{"compound": "Ti2Mo3N6", "space_group": "P63/mcm", "method": "DFT (r2SCAN)", "ρ_calc [g/cc]": 6.95, "energy of cohesion [eV atom⁻¹]": 6.08, "density of states at the Fermi energy [per eV per atom]": 0.52}
{"compound": "Mg7Fe2O9", "space_group": "C2", "method": "r2SCAN+U", "ρ_calc [g/cc]": 4.12, "energy relative to competing phases [meV/atom]": 9}
{"compound": "Ag3NbTe4", "space_group": "P-43m", "method": "r2SCAN+rVV10", "ρ_calc [g/cc]": 6.04, "energy relative to competing phases [meV/atom]": 5, "energy of cohesion [eV atom⁻¹]": 3.52}
{"compound": "NbZn2Al", "space_group": "P4_2/mmc", "method": "DFT (r2SCAN)", "ρ_calc [g/cc]": 6.91, "energy relative to competing phases [meV/atom]": -26, "energy of cohesion [eV atom⁻¹]": 3.56, "density of states at the Fermi energy [per eV per atom]": 0.23}
{"compound": "V3TcMn2", "space_group": "Cmmm", "method": "DFT (r2SCAN)", "ρ_calc [g/cc]": 7.42, "energy relative to competing phases [meV/atom]": 17, "energy of cohesion [eV atom⁻¹]": 4.74, "density of states at the Fermi energy [per eV per atom]": 0.47}
{"compound": "Ni2Cu5Sn4Sb4", "space_group": "P-3m1", "method": "DFT (r2SCAN)", "ρ_calc [g/cc]": 8.09, "energy relative to competing phases [meV/atom]": 35, "energy of cohesion [eV atom⁻¹]": 3.51, "density of states at the Fermi energy [per eV per atom]": 0.39}
{"compound": "inverse spinel nickel aluminate", "space_group": "Imma", "method": "r2SCAN+U", "ρ_calc [g/cc]": 4.43, "energy relative to competing phases [meV/atom]": 61, "measured": "NiAl2O4 (spinel, Fd-3m): density = 4.51 g/cm³ (X-ray density)"}
{"compound": "Zr3N4", "space_group": "Pnma", "method": "DFT (r2SCAN)", "ρ_calc [g/cc]": 6.30, "energy relative to competing phases [meV/atom]": -28, "energy of cohesion [eV atom⁻¹]": 6.98, "measured": "Zr3N4 (cubic (c-Zr3N4), I-43d): density = 7.15 g/cm³"}
{"compound": "LaCr4C4", "space_group": "I4/m", "method": "DFT (r2SCAN)", "ρ_calc [g/cc]": 6.31, "energy relative to competing phases [meV/atom]": 26, "energy of cohesion [eV atom⁻¹]": 5.47, "density of states at the Fermi energy [per eV per atom]": 0.43}
{"compound": "KPt4Ga3", "space_group": "P4/mmm", "method": "r2SCAN+rVV10", "ρ_calc [g/cc]": 11.88, "energy of cohesion [eV atom⁻¹]": 4.85, "density of states at the Fermi energy [per eV per atom]": 0.365}
{"compound": "Ba3Pb2O7", "space_group": "P4_2/mnm", "method": "DFT (r2SCAN)", "ρ_calc [g/cc]": 7.66, "energy relative to competing phases [meV/atom]": -2, "energy of cohesion [eV atom⁻¹]": 4.73}
{"compound": "Hg4Zr11N10", "space_group": "C2/m", "method": "DFT (r2SCAN)", "ρ_calc [g/cc]": 9.12, "energy relative to competing phases [meV/atom]": 23, "energy of cohesion [eV atom⁻¹]": 6.06, "density of states at the Fermi energy [per eV per atom]": 0.34}
{"compound": "Ir2Ga2Ge", "space_group": "Pbcn", "system": "without spin polarization", "method": "DFT (r2SCAN)", "ρ_calc [g/cc]": 12.81, "energy of cohesion [eV atom⁻¹]": 5.21, "density of states at the Fermi energy [per eV per atom]": 0.065}
{"compound": "SmCo2P2", "space_group": "Pnma", "method": "DFT (r2SCAN)", "ρ_calc [g/cc]": 7.29, "energy relative to competing phases [meV/atom]": 41, "density of states at the Fermi energy [per eV per atom]": 0.57}
{"compound": "tungsten trioxide", "space_group": "Pnma", "method": "r2SCAN+rVV10", "ρ_calc [g/cc]": 7.86, "energy of cohesion [eV atom⁻¹]": 6.50, "measured": "WO3 (P21/c): cohesive energy = 2439.8 kJ/mol (enthalpy of atomisation at 298.15 K); WO3 (monoclinic, P21/c): density = 7.2 g/cm³"}
{"compound": "ScMn2Fe4In2Sn4", "space_group": "Cmmm", "method": "DFT (r2SCAN)", "ρ_calc [g/cc]": 7.89, "energy of cohesion [eV atom⁻¹]": 3.73, "density of states at the Fermi energy [per eV per atom]": 0.545}
{"compound": "sodium orthotantalate", "space_group": "Pnma", "method": "r2SCAN+rVV10", "ρ_calc [g/cc]": 4.99, "energy of cohesion [eV atom⁻¹]": 5.32}
{"compound": "Sc3Zr4Ir4Cu3Sn3Sb4", "space_group": "C2", "method": "DFT (r2SCAN)", "ρ_calc [g/cc]": 8.80, "energy relative to competing phases [meV/atom]": 45, "energy of cohesion [eV atom⁻¹]": 5.37}
{"compound": "AgBiCr4O14", "space_group": "I4", "method": "DFT (r2SCAN)", "ρ_calc [g/cc]": 4.24, "energy relative to competing phases [meV/atom]": -1, "energy of cohesion [eV atom⁻¹]": 4.54}
{"compound": "MgGe30TcTe32", "space_group": "Cm", "method": "r2SCAN+rVV10", "ρ_calc [g/cc]": 6.15, "energy of cohesion [eV atom⁻¹]": 3.33, "density of states at the Fermi energy [per eV per atom]": 0.00}
{"compound": "Pt4PbSb3", "space_group": "P6_3/mmc", "method": "revTPSS", "ρ_calc [g/cc]": 13.26, "density of states at the Fermi energy [per eV per atom]": 0.45}
{"compound": "In2Ti4N3", "space_group": "R-3m", "method": "DFT (r2SCAN)", "ρ_calc [g/cc]": 6.50, "energy relative to competing phases [meV/atom]": 31, "energy of cohesion [eV atom⁻¹]": 5.59, "density of states at the Fermi energy [per eV per atom]": 0.37}
{"compound": "Hf2Cd2N", "space_group": "P-3m1", "method": "DFT (r2SCAN)", "ρ_calc [g/cc]": 11.25, "energy relative to competing phases [meV/atom]": -16, "energy of cohesion [eV atom⁻¹]": 4.77, "density of states at the Fermi energy [per eV per atom]": 0.31}
{"compound": "Ta6AlBi", "space_group": "P4/mmm", "method": "DFT (r2SCAN)", "ρ_calc [g/cc]": 14.02, "energy relative to competing phases [meV/atom]": 60, "energy of cohesion [eV atom⁻¹]": 6.76, "density of states at the Fermi energy [per eV per atom]": 0.64}
{"compound": "BaSrZr2O6", "space_group": "Pmn2_1", "method": "DFT (r2SCAN)", "ρ_calc [g/cc]": 5.81, "energy relative to competing phases [meV/atom]": 13, "energy of cohesion [eV atom⁻¹]": 6.81}
{"compound": "Sc4ZrN4", "space_group": "C2/m", "method": "DFT (r2SCAN)", "ρ_calc [g/cc]": 4.67, "energy relative to competing phases [meV/atom]": 31, "energy of cohesion [eV atom⁻¹]": 6.47, "density of states at the Fermi energy [per eV per atom]": 0.26}
{"compound": "CsTa7Te4", "space_group": "Cmmm", "method": "r2SCAN+rVV10", "ρ_calc [g/cc]": 10.41, "energy relative to competing phases [meV/atom]": 63, "energy of cohesion [eV atom⁻¹]": 6.11, "density of states at the Fermi energy [per eV per atom]": 0.62}
{"compound": "La2YPt2", "space_group": "R-3", "method": "DFT (r2SCAN)", "ρ_calc [g/cc]": 9.37, "energy relative to competing phases [meV/atom]": 2, "energy of cohesion [eV atom⁻¹]": 5.76, "density of states at the Fermi energy [per eV per atom]": 0.81}
{"compound": "KBaBi6", "space_group": "Fm-3m", "method": "DFT (r2SCAN)", "ρ_calc [g/cc]": 8.95, "energy relative to competing phases [meV/atom]": 109, "energy of cohesion [eV atom⁻¹]": 2.39, "density of states at the Fermi energy [per eV per atom]": 0.57}
{"compound": "Mo6PtZn3N2", "space_group": "R32", "method": "DFT (r2SCAN)", "ρ_calc [g/cc]": 10.55, "energy relative to competing phases [meV/atom]": 29, "energy of cohesion [eV atom⁻¹]": 4.75, "density of states at the Fermi energy [per eV per atom]": 0.43}
{"compound": "hafnium oxysulfide", "space_group": "P2_13", "method": "r2SCAN+rVV10", "ρ_calc [g/cc]": 8.28, "energy relative to competing phases [meV/atom]": -19, "energy of cohesion [eV atom⁻¹]": 7.06}
{"compound": "CsBiTe2", "space_group": "P-3m1", "method": "r2SCAN+rVV10", "ρ_calc [g/cc]": 6.10, "energy relative to competing phases [meV/atom]": 12, "energy of cohesion [eV atom⁻¹]": 2.81}